amorphous oxide of Ga and Zn in the atomic ratio 2:1, Zn atom (bonded to 6 O; 3.82 Å from the defect) at interstitial H (charge -1; as H on metal; nearest metals Ga at 1.7 Å, Zn at 1.8 Å, Ga at 2.2 Å, Zn at 3.0 Å and Ga at 3.1 Å) by DFT-r2SCAN (remark: such values missed their lab check; a learned potential made the glass; usually not the lowest form at this charge) => ⁶⁷Zn quadrupolar coupling constant C_Q 9.2 MHz, EFG tensor asymmetry 0.49
amorphous In-Ga-Zn oxide (In:Ga:Zn = 2:3:1), Zn atom (bonded to 4 O at 1.93 to 1.96 Å), defect-free, quenched sample 4 by DFT-r2SCAN (remark: such values missed their lab check; a learned potential made the glass) => ⁶⁷Zn quadrupolar coupling constant C_Q 15.4 MHz, EFG tensor asymmetry 0.77
amorphous oxide of Ga and Zn in the atomic ratio 1:5, Zn atom (bonded to 4 O; 3.19 Å from the defect) at interstitial H (charge +1; as a hydroxyl; nearest metals Zn at 2.4 Å, Zn at 2.5 Å, Zn at 2.5 Å, Zn at 2.6 Å and Zn at 2.8 Å) by LAK on r²SCAN geometries (remark: such values missed their lab check; a learned potential made the glass; includes a lasting rearrangement of the glass) => ⁶⁷Zn quadrupolar coupling constant C_Q 22.6 MHz
amorphous oxide with a metal composition of In:Ga:Zn = 5:1:6, Zn atom (bonded to 4 O; 2.86 Å from the defect) at an O vacancy (charge 0; the missing O was bonded to 2 In and 2 Zn; nearest metals In at 1.6 Å, In at 1.9 Å, Zn at 2.3 Å, Zn at 2.7 Å and Zn at 2.9 Å) by LAK on r²SCAN geometries (remark: such values missed their lab check; a learned potential made the glass; the sign means little, as η is near 1) => ⁶⁷Zn quadrupolar coupling constant C_Q -13.1 MHz
amorphous In-Zn oxide (In:Zn = 1:1), Zn atom (neighbours O at 1.95, 1.95 and 2.08 Å; H at 1.61 Å; nearest metal Zn at 2.72 Å; 1.61 Å from the defect) at interstitial H (charge -1; as H on metal; nearest metals Zn at 1.6 Å, Zn at 1.6 Å, In at 2.9 Å, In at 2.9 Å and In at 3.2 Å) by DFT-r2SCAN (remark: such values missed their lab check; a learned potential made the glass; usually not the lowest form at this charge; includes a lasting rearrangement of the glass; the sign means little, as η is near 1) => ⁶⁷Zn quadrupolar coupling constant C_Q 21.9 MHz, EFG tensor asymmetry 0.93
amorphous oxide of In and Zn in the atomic ratio 1:2, Zn atom (bonded to 4 O; 3.37 Å from the defect) at an O vacancy holding one H (charge -1; as H on metal; the missing O was bonded to 2 In and 2 Zn; nearest metals Zn at 1.9 Å, In at 2.1 Å, In at 2.3 Å, Zn at 2.7 Å and Zn at 3.2 Å) by LAK on r²SCAN geometries (remark: such values missed their lab check; a learned potential made the glass; it may ionize in a larger cell; metals trap two of the electrons, and in HSE06 such forms are almost never as stable as charge +1) => ⁶⁷Zn quadrupolar coupling constant C_Q 19.0 MHz
amorphous oxide with a metal composition of In:Ga:Zn = 2:1:2, Zn atom (neighbours O at 1.85, 1.86 and 1.99 Å; nearest metal Zn at 2.86 Å; 1.99 Å from the defect) at an O vacancy (charge +2; the missing O was bonded to 3 In and 1 Zn; nearest metals Zn at 2.0 Å, In at 2.2 Å, In at 2.6 Å, Zn at 2.8 Å and In at 3.2 Å) by HSE06 on r²SCAN geometries (remark: such values missed their lab check; a learned potential made the glass) => ⁶⁷Zn quadrupolar coupling constant C_Q 53.2 MHz, EFG tensor asymmetry 0.66
amorphous oxide with a metal composition of In:Ga:Zn = 1:4:1, Zn atom (bonded to 4 O; 3.25 Å from the defect) at interstitial H (charge +1; as a hydroxyl; nearest metals Ga at 2.4 Å, Ga at 2.4 Å, Ga at 2.7 Å, In at 3.1 Å and Ga at 3.1 Å) by DFT-r2SCAN (remark: such values missed their lab check; a learned potential made the glass) => ⁶⁷Zn quadrupolar coupling constant C_Q 20.7 MHz, EFG tensor asymmetry 0.58
amorphous oxide of Ga and Zn in the atomic ratio 1:2, Zn atom (bonded to 4 O; 3.62 Å from the defect) at an O vacancy (charge +2; the missing O was bonded to 3 Zn; nearest metals Zn at 2.1 Å, Zn at 2.7 Å, Zn at 2.7 Å, Ga at 3.2 Å and Zn at 3.3 Å) by DFT-r2SCAN (remark: such values missed their lab check; a learned potential made the glass; includes a lasting rearrangement of the glass) => ⁶⁷Zn quadrupolar coupling constant C_Q 25.2 MHz, EFG tensor asymmetry 0.69
amorphous oxide of In and Zn in the atomic ratio 1:5, Zn atom (bonded to 4 O; 3.76 Å from the defect) at interstitial H (charge -1; as a hydroxyl; nearest metals Zn at 2.4 Å, Zn at 2.5 Å, Zn at 2.7 Å, Zn at 2.8 Å and Zn at 2.8 Å) by HSE06 on r²SCAN geometries (remark: such values missed their lab check; a learned potential made the glass; it may ionize in a larger cell; metals trap two of the electrons, and in HSE06 such forms are almost never as stable as charge +1) => ⁶⁷Zn quadrupolar coupling constant C_Q -29.3 MHz
amorphous oxide of In and Zn in the atomic ratio 1:3, Zn atom (bonded to 3 O; to 4 O without the defect; 2.78 Å from the defect) at an O vacancy (charge 0; the missing O was bonded to 1 In and 3 Zn; nearest metals Zn at 1.8 Å, Zn at 1.9 Å, In at 2.2 Å, Zn at 2.8 Å and Zn at 3.4 Å) by DFT-r2SCAN (remark: such values missed their lab check; a learned potential made the glass) => ⁶⁷Zn quadrupolar coupling constant C_Q 53.6 MHz, EFG tensor asymmetry 0.49
amorphous oxide of In and Zn in the atomic ratio 2:1, Zn atom (bonded to 4 O at 1.90 to 2.05 Å), quenched structure 5, no defects by DFT-r2SCAN (remark: such values missed their lab check; a learned potential made the glass) => ⁶⁷Zn quadrupolar coupling constant C_Q -12.8 MHz, EFG tensor asymmetry 0.50